Computed values

Q: What does GGA-PBE give for CdCu2O3 (P3m1)?
A: The ΔHf is -0.55 eV per atom.

Task: estimate the PET-OMat-S (machine-learned potential) result for trigonal C₄Mo₃Ti (P3m1).
Answer: ΔHf 0.01 eV per atom

Q: What does GGA-PBEsol give for rhombohedral Ag₂F₅Na₃ (R3̄m)?
A: The ΔHf is -1.97 eV per atom.

Task: estimate the revPBE result for rhombohedral BiGaN₂ (R3̄m).
Answer: ΔHf 0.56 eV per atom

In experiments on H2O (ice I (hexagonal), P63/mmc), the formation enthalpy is -292.72 kJ/mol (273 K).
Task: estimate the LDA result for ice VIII (water).
Answer: ΔHf -1.34 eV per atom

Task: estimate the optB88-vdW result for trigonal HfN₃Ti₂ (P3̄m1) (remark: doubtful: it includes the strain energy of another functional's geometry).
Answer: ΔHf -2.14 eV per atom

Task: estimate the GGA-PBEsol result for TaNbP2 (P3m1).
Answer: ΔHf -0.14 eV per atom

Q: What does r²SCAN give for hexagonal ordered Ge₁.₅Si₁.₅N₄ (P6̄) (remark: doubtful: it includes the strain energy of another functional's geometry)?
A: The ΔHf is -0.71 eV per atom.

Task: estimate the MACE-MPA-0 (machine-learned potential) result for a sheet of PtSe₂Te₂Zr.
Answer: ΔHf -0.68 eV per atom

Q: What does r²SCAN give for Sc2Ti2O7 (Fd-3m)?
A: The ΔHf is -3.53 eV per atom.

Q: What does GGA-PBEsol give for Hf3Nb3Si2 (R32)?
A: The ΔHf is -0.32 eV per atom.

Q: What does r²SCAN give for tetragonal O₉Pb₂SnTi₃ (P4/mmm) (remark: doubtful: it includes the strain energy of another functional's geometry)?
A: The ΔHf is -2.51 eV per atom.

Q: What does MACE-MPA-0 (machine-learned potential) give for Ta2Ru2Ni3Si8 (R3m)?
A: The ΔHf is -0.29 eV per atom.

Task: estimate the GGA-PBEsol result for orthorhombic Al₃C₅Rb (Amm2).
Answer: ΔHf 0.76 eV per atom

Task: estimate the SevenNet-l3i5 (machine-learned potential) result for orthorhombic CoGeNiSi (Pmm2).
Answer: ΔHf -0.31 eV per atom

Task: estimate the GGA-PBE result for tetragonal Pt₂Si₂Y (I4/mmm).
Answer: ΔHf -1.03 eV per atom

Task: estimate the r²SCAN result for rhombohedral NiSi₄Ta (R3̄m) (remark: doubtful: it includes the strain energy of another functional's geometry).
Answer: ΔHf -0.19 eV per atom

Task: estimate the r²SCAN result for Ba2FeTaO6 (P4/mmm) (remark: doubtful: it includes the strain energy of another functional's geometry).
Answer: ΔHf -2.91 eV per atom

Q: What does rev-vdW-DF2 give for trigonal MoS₂Se₂W (P3m1)?
A: The ΔHf is -0.80 eV per atom.

Q: What does PBE+D3(BJ) give for hexagonal MoNbS₈W₂ (P6̄m2)?
A: The ΔHf is -1.01 eV per atom.

Task: estimate the rev-vdW-DF2 result for tetragonal N₃Nb₂Ti (I4/mmm) (remark: doubtful: it includes the strain energy of another functional's geometry).
Answer: ΔHf -1.48 eV per atom

Task: estimate the optB88-vdW result for hexagonal Au₂In (P6₃/mmc) (remark: doubtful: it includes the strain energy of another functional's geometry).
Answer: ΔHf -0.09 eV per atom

Task: estimate the SCAN result for monoclinic Cu₂OS (P2₁/m) (remark: doubtful: it includes the strain energy of another functional's geometry).
Answer: ΔHf -0.35 eV per atom

Q: What does WC give for tetragonal In₄NSb₃ (P4̄m2)?
A: The ΔHf is 0.12 eV per atom.

Q: What does r²SCAN give for Hg6SSe3Te2 (P3m1) (remark: doubtful)?
A: The ΔHf is -0.19 eV per atom.

Q: What does r²SCAN give for LiZnAuSn (F-43m)?
A: The ΔHf is -0.22 eV per atom.

Task: estimate the GGA-PBEsol result for hexagonal NaPd₁₀Y (P6/mmm).
Answer: ΔHf -0.22 eV per atom

Q: What does SevenNet-l3i5 (machine-learned potential) give for hexagonal CuNi (P6̄m2)?
A: The ΔHf is 0.02 eV per atom.

Task: estimate the GGA-PBEsol result for hexagonal C₅Ta₂V₃ (P6̄m2).
Answer: ΔHf -0.15 eV per atom

As measured, Cu2In (P63/mmc) has a formation enthalpy of -24 kJ/mol (η).
Q: What does r²SCAN give for Ni2In-type Cu₂In?
A: The ΔHf is 0.06 eV per atom.

Task: estimate the MACE-MPA-0 (machine-learned potential) result for Sn4PbGe5 (R3m).
Answer: ΔHf 0.10 eV per atom

Q: What does PET-OMAD-S (machine-learned potential) give for monoclinic Al₂BInN₄ (Pm)?
A: The ΔHf is -0.78 eV per atom.